Simulation summary

formula & space group & method & energy of formation [eV per atom] \\
\hline
Sr2ScIn3O8 & Pmn21 & DFT-r2SCAN & -2.6 \\
TiCo2Si2 & I4/mmm & DFT-r2SCAN & -0.5 \\
Ba3Pb2Se2 & R-3m & r2SCAN+rVV10 & -1.6 \\
SrMg2Hg & Cmcm & DFT-r2SCAN & -0.3 \\